Simulation summary

PBE0-D3(BJ)/SMD//B3LYP-D4 gives the aqueous-phase reaction between CH₃C(O)OOH and SiHF₂(GeH₃) forming CH₃COOH and SiF₂(OH)(GeH₃) (non-ionized species at 1 mol·L⁻¹ in pure water, solvent not modeled explicitly) (remark: checked against only a few measurements) a Gibbs energy of reaction at 25 °C of -446.5 kJ/mol.
r²SCAN+rVV10 predicts that an O atom (in C5MoO5; bonded to C and Mo) of reacted Mo(CO)6 (split into C5MoO5 (on Co) and CO (on Co)) on bare Co(0001) (coverage 1.19 per nm²) (remark: other products may be lower) has a bond length O-C of 1.23 Å, a bond length O-Mo of 2.28 Å and a height above the adsorbate-free surface's top heavy atom of 2.7 Å.
transition-state theory on optB88-vdW//r²SCAN+rVV10 gives tetrakis(dimethylamido)hafnium adsorbed on a full inhibitor layer of HCOOH (bound by HCOOH → CHO2* + ½ H2; 7.4 per nm²), less one molecule per cell, on W (110), bare (1.48 nm² supercell, gas pressure 10 Pa) (remark: not checked against measurements; a better pose may have been missed; with estimated vibrations) a log10 of the equilibrium fractional coverage by the intact molecule, ignoring reactions (250 °C) of -5.9.
RPBE on rescaled rev-vdW-DF2 geometries gives inward diffusion of O at the Ru/Si-terminated CsCl-type RuSi(110) surface (starting at the energetically preferred surface site and ending at the preferred site in the first 2.15 Å below the surface, 1.4 O atoms/nm²) (remark: not checked against measurements) an overall barrier (without zero-point energy) of 3.43 eV.
r²SCAN+rVV10 predicts that the reaction O-H* + Mo(PhEt)2 → O-Mo(PhEt)(PhEt·H)* (Mo(PhEt)2 = bis(ethylbenzene)molybdenum) at a full inhibitor layer of bis(dimethylamino)dimethylsilane (bound by SiMe2(NMe2)2 + H* → SiC4H12N* + C2H7N; 2.1 per nm²), less one molecule per cell, on non-crystalline SiO₂ with 4.1 surface OH groups per square nanometer (lateral cell area: 1.45 nm²) (remark: not checked against measurements; a lower path may exist; a spectator ligand has slipped on or left its metal; an unconfirmed saddle; one patch of a glass that a learned potential made; the reference layer relaxed to a lower form; the slab has a lower form) has a transition-state energy (relative to the separated reactants) of 1.62 eV, an activation barrier (from the adsorbed state) of 2.54 eV and a shift of the transition-state energy by the inhibitor (inhibited less uninhibited surface, each at its best site) of 1.72 eV.
HSE06+rVV10 on r²SCAN+rVV10 geometries predicts that Ru adatom on a free-standing 1H-WSe₂ monolayer with two neighbouring V_Se2 column vacancies, top and bottom Se missing in each (adatom binding site, substrate supercell of 77 atoms) has a highest filled level relative to the vacuum (on the atom's side) of -5.31 eV and a lowest empty level relative to the vacuum (on the atom's side) of -4.33 eV.
r²SCAN+rVV10 gives monoclinic Hf₀.₅Zr₀.₅O₂, space group P21/c, doped with ytterbium (18.8% of cation sites) and containing 4.69% compensating oxygen vacancies (no applied stress, one SQS realization with cell contents Hf₁₃Zr₁₃Yb₆O₆₁) (remark: the monoclinic phase is strongly distorted) a mean Bader charge of Yb of 2.21 e, a mean Bader charge of Hf of 2.71 e, a mean Bader charge of Zr of 2.67 e and a mean Bader charge of O of -1.36 e.
HSE06 ΔSCF on r²SCAN+rVV10 geometries predicts that a C atom (in CH3; bonded to 3 H, and to Si of the surface) of reacted GaMe3 (split into C2H6Ga (on Si) and CH3 (on Si)) on H-terminated Si(100)-(2×1) (one H per dimer atom) (adsorbed at a surface density of 0.85 × 10¹⁴ per cm²) (remark: its lab check passed, but had no case like this; other products may be lower) has a core-level C 1s binding energy (from the vacuum level of the adsorbate-free surface, calibrated to one measured line) of 289.10 eV.
harmonic transition-state theory on optB88-vdW//rev-vdW-DF2 gives H elimination from cyclo[CH₂CHCHCHCHCH]* to give C₆H₆* and H* on the (211) facet of Rh (remark: the same calculation in rev-vdW-DF2 missed its lab check on barriers) a log10 of the forward rate constant in s⁻¹ (200 °C) of 9.1, a log10 of the forward rate constant in s⁻¹ (300 °C) of 9.8, a log10 of the forward rate constant in s⁻¹ (400 °C) of 10.3 and a log10 of the backward rate constant in s⁻¹ (300 °C, per site at unit coverages) of 3.8.
r²SCAN on r²SCAN+rVV10 geometries predicts that an O atom (in C5MoO5; bonded to C; one of 2 alike) of the adsorbed product of the step Mo(CO)6 → Mo(CO)5* + CO* on bare (110)-oriented molybdenum surface (adsorbed at a surface density of 0.89 × 10¹⁴ per cm²) (remark: the product may have lower forms) has a Bader charge of O (ground state) of -1.14 e, a Bader charge of O (with the core hole, counting its charge) of -0.73 e, an adsorbate's gain of Bader electrons with the core hole (which overstates the charge transfer) of 0.92 and a range of the initial-state O 1s shifts over the like atoms (highest less lowest) of 0.10 eV.
transition-state theory on rev-vdW-DF2//r²SCAN+rVV10 predicts that the reaction Mo(NtBu)2(NMe2)2 → C12H29MoN4* + H* (by C-H scission; Mo(NtBu)2(NMe2)2 = bis(tert-butylimido)bis(dimethylamido)molybdenum) on Ru (0001), bare (1.57 nm² supercell, gas pressure 10 Pa) (remark: this method missed its lab check on sticking probabilities; with estimated vibrations) has a Arrhenius activation energy of the reaction from the adsorbed state (250 °C) of 0.28 eV, a log10 of the rate constant of the reaction from the adsorbed state in s⁻¹ (250 °C) of 11.3, a log10 of the reverse rate constant in s⁻¹ (250 °C) of 3.9 and a log10 of the reaction probability per collision (250 °C) of 0.0.
r²SCAN+rVV10 gives wurtzite Al₀.₆₇Sc₀.₃₃N with 16.7% Ga on the cation sublattice ((0001) film, 0% epitaxial strain, one Al₂₄Sc₁₆Ga₈N₄₈ SQS supercell) (remark: not checked against measurements) a lattice constant a of 3.270 Å and a lattice constant c of 5.049 Å.
transition-state theory on r²SCAN+rVV10 predicts that H2 adsorbed on amorphous Si3N4 with 4.3 NH2 and 4.3 NH per nm², carrying the product of N-H* + Mo(NtBu)2(NMe2)2 → N-Mo(NtBu)2(NMe2)* + HNMe2 (lateral cell area: 2.33 nm²) (remark: not checked against measurements; one patch of a glass that a learned potential made; the slab has a lower form) has a Arrhenius activation energy of molecular desorption (250 °C) of 0.00 eV, a log10 of the prefactor of molecular desorption in s⁻¹ (250 °C) of 12.9, a log10 of the rate constant of molecular desorption in s⁻¹ (150 °C) of 12.9, a log10 of the rate constant of molecular desorption in s⁻¹ (250 °C) of 12.9, a log10 of the rate constant of molecular desorption in s⁻¹ (350 °C) of 12.9 and a log10 of the rate constant of molecular desorption in s⁻¹ (450 °C) of 12.9.
rev-vdW-DF2 predicts that HCl(a) + O(a) → OH(a) + Cl(a) on Ir(111) has a Cl-H distance in the transition state (breaking bond) of 1.38 Å, a H-O distance in the transition state (forming bond) of 1.60 Å, a magnitude of the transition state's imaginary frequency (rigid slab) of 203 cm-1, a net Bader charge on the adsorbate in the transition state of -0.73 e and a zero-point correction to the forward barrier of -0.01 eV.
optB88-vdW//rev-vdW-DF2 predicts that the elementary step Al(N(CH₃)₃)(ads) → Al(ads) + N(CH₃)₃(ads) on the mixed Al/Ir-terminated IrAl(110) surface (remark: the same calculation in rev-vdW-DF2 missed its lab check) has an activation barrier from the adsorbed reactant of 1.10 eV.
B2GP-PLYP-D3(BJ)//ωB97X-D3(BJ) gives the reaction GaFI₂(g) + e⁻ → GaFI⁻(g) + I(g) (remark: not checked against measurements) a thermochemical threshold energy at 0 K of -0.14 eV.